DFT results

Formula, Space group, Case, Method, Remark, Result
β-Si3N4(0001) with 6.0 NH2 and 6.0 NH per nm², -, "Al atom (in AlCl2; bonded to 2 Cl, and to 3 N of the surface) of the adsorbed product of the step N-H* + AlCl3 → N-AlCl2* + HCl, coverage 0.67 per nm²", r2SCAN+rVV10, the product may have lower forms, bond length Al-Cl 2.20 Å; shortest bond length Al-N (to the surface) 1.85 Å; longest bond length Al-N (to the surface) 2.18 Å; height above the adsorbate-free surface's top heavy atom 0.2 Å
interstitial F in amorphous Ga-Zn oxide (Ga:Zn = 5:1), -, "at a site where it rests at charge -1 as a fluoride ion, with F bonded to Ga at 1.96 Å, Ga at 2.06 Å, Fermi level at the conduction band minimum, against ½F2", DD-PBE0, a learned potential made the glass; not checked against measurements; one site in one model, formation energy (charge -1) -4.50 eV
"F-adsorbed TiN(100) (θ = 8.4 F/nm², initially adsorbate-free surface)", -, "reaction F(g) → F(surface), 0.71 nm² cell", RPBE//r2SCAN+rVV10, not checked against measurements, mean reaction energy (from zero up to this coverage) -4.81 eV
osmium monosilicide, "Pm-3m, #221", stoichiometric crystal, RPBE + transition-state theory with r2SCAN vibrations, the same calculation in r2SCAN missed its lab check on diffusion in compounds; a lower path may exist, Arrhenius activation energy at 300 °C of the net-transport (not tracer) diffusivity of Si 2.85 eV; log10 of the net-transport (not tracer) diffusivity of Si in cm²/s at 100 °C -39.4; log10 of the net-transport (not tracer) diffusivity of Si in cm²/s at 300 °C -26.0; log10 of the net-transport (not tracer) diffusivity of Si in cm²/s at 400 °C -22.3
bare Si(100) in the p(2×2) buckled-dimer reconstruction, -, "Cl atom (in AlCl2; bonded to Al; one of 2 alike) of reacted AlMeCl2 (split into AlCl2 (on Si) and CH3 (on Si)), coverage 0.85 per nm²", HSE06 ΔSCF on r2SCAN+rVV10 geometries, "its lab check passed, but had no case like this; other products may be lower", "core-level Cl 2p3/2 binding energy (from the vacuum level of the adsorbate-free surface, calibrated to one measured line) 204.56 eV"
the aqueous cleavage of the Sn-O bond of Sn(OH)3-OSi(OH)3 (a cluster model of a silicate of Sn) by HF with H3O⁺, -, "3 further explicit waters, etchant at 1 mol/L, its parts already together, a path on which the metal first binds the new group", r2SCAN-D4/SMD//B3LYP-D4, "this method missed its lab check; includes the metal's uptake of water; the metal may hold too few waters; forms with a further bridge, which can be much lower, were left out", "Gibbs energy of the reactant complex relative to the separated reactants (25 °C) -61.7 kJ/mol; Gibbs energy of the first transition state relative to the separated reactants (Sn-F forms, 25 °C) -23.0 kJ/mol; Gibbs energy of the first intermediate relative to the separated reactants (with the bond whole and a new group other than water on the metal, 25 °C) -95.9 kJ/mol; Gibbs energy of the second intermediate relative to the separated reactants (with the bond whole and a new group other than water on the metal, 25 °C) -67.2 kJ/mol; Gibbs energy of the third transition state relative to the separated reactants (Sn-O breaks, 25 °C) -29.7 kJ/mol; Gibbs energy of the product complex relative to the separated reactants (25 °C) -70.6 kJ/mol"
gamma-InSe, R3m, interstitial As, DD-RSH-CAM, -, "distance from the As atom to its nearest neighbour, Se (charge +1) 2.45 Å; distance from the As atom to its nearest neighbour, In (charge 0) 2.54 Å; distance from the As atom to its nearest neighbour, In (charge -1) 2.51 Å"
gaseous Si(nPr)Cl3, -, name: trichloro(propyl)silane, binary-encounter-Bethe (BEB) theory on Hartree-Fock orbitals with an ωB97M-V threshold, not checked against measurements, total electron-impact ionization cross section at 12 eV 0.111 Å²; total electron-impact ionization cross section at 15 eV 1.54 Å²; total electron-impact ionization cross section at 20 eV 6.02 Å²; total electron-impact ionization cross section at 30 eV 12.5 Å²; total electron-impact ionization cross section at 50 eV 18.0 Å²; total electron-impact ionization cross section at 70 eV 19.1 Å²
ScBr3, R-3, -, r2SCAN+rVV10//rev-vdW-DF2, "not checked against measurements; has imaginary modes; counts from a magnetic state of an element, which rev-vdW-DF2 finds nonmagnetic", harmonic enthalpy of formation at 298 K (from solid Sc and Br2 gas at 1 bar) -2.177 eV/atom
gaseous fluorotrimethylsilane (SiMe3F), -, "F atom (bonded to Si), isolated molecule", RPBE ΔSCF on r2SCAN+rVV10 geometries, -, "core-level F 1s binding energy (from the vacuum level, calibrated to one measured line) 691.72 eV; core-level F 1s binding-energy shift (relative to F bonded to H in gaseous HF) -2.59 eV"
4H-SiC, P63mc, "Cr on Si's site, 4H polytype, hexagonal (h) Si site, neutral, 2 unpaired electrons, 1e20 defects/cm³, averaged over directions", r2SCAN + T-matrix and Boltzmann transport, this method missed its lab check; leaves out scattering by the defect's spin or reorientation, lattice thermal conductivity at 300 K (with only the defect's mass change) 300 W/(m K); lattice thermal conductivity at 300 K (with only the defect's force-constant change) 330 W/(m K)
product complex of the gas-phase ligand exchange Ru(C2H5)Cp(CO)2 + AlH3 → RuHCp(CO)2 + AlH2(C2H5), -, singlet, ωB97X-D3(BJ), -, Ru-C distance (bond that the reaction breaks) 3.99 Å; Ru-C Mayer bond order (bond that the reaction breaks) 0.00; Al-H distance (bond that the reaction breaks) 1.94 Å; Al-H Mayer bond order (bond that the reaction breaks) 0.20; Ru-H distance (bond that the reaction forms) 1.61 Å; Ru-H Mayer bond order (bond that the reaction forms) 0.68